Computed values

Within r2SCAN, cobalt at the coincidence-lattice interface between the (0001) face of Ru and the (001) face of TiN (one solute atom per 1.01 nm², matched at 16:11 surface cells, rotated by 4.3°, TiN strained by 3.1% and -0.2%) (remark: not checked against measurements; an idealized interface, with no sites tried inside the TiN) is found to have a free-surface segregation energy in ruthenium, solute on the Ru fracture surface, referenced to a bulk substitutional site (negative if bound) of -0.45 eV.
Zr at the coincidence interface between Ru(0001) and β-Si3N4(0001) (one solute atom per 1.58 nm², matched at 25:3 surface cells, rotated by 30°, Si3N4 strained by 2.6% and 2.6%) was studied in r2SCAN (remark: not checked against measurements; an idealized interface, with no sites tried inside the Si3N4), where its free-surface segregation energy in ruthenium, solute on the Ru fracture surface, referenced to a bulk substitutional site (negative if bound) equals -1.56 eV.
Cl at the Σ7 (21-30)[0001] symmetric tilt grain boundary in hcp Ru (one solute atom per 0.61 nm²) was studied in r2SCAN (remark: not checked against measurements; the host has moments that may be an artifact), where its ΔE_seg,FS from substitutional bulk Ru, solute in as-cleaved position, negative if bound equals -6.60 eV.
W at the coincidence interface of Ru(0001) with two sheets of graphene (one solute atom per 0.82 nm², matched at 13:16 surface cells, rotated by 13.9°, graphene strained by -1% and -1%) was studied in r²SCAN+rVV10 (remark: not checked against measurements; an idealized interface, with no sites tried inside the graphene), where its free-surface segregation energy in ruthenium, solute on the Ru fracture surface, referenced to a bulk substitutional site (negative if bound) equals -0.35 eV.
W at the Ru(0001)/N-terminated wurtzite AlN(000-1) coincidence interface (one solute atom per 0.76 nm², matched at 4:3 surface cells, rotated by 30°, AlN strained by 0.5% and 0.5%) was studied in r2SCAN (remark: not checked against measurements; an idealized interface, with no sites tried inside the AlN; includes a transfer of charge that parted faces wouldn't have), where its solute segregation energy to the free AlN fracture surface relative to a substitutional site in bulk Ru (negative if bound) equals -1.33 eV.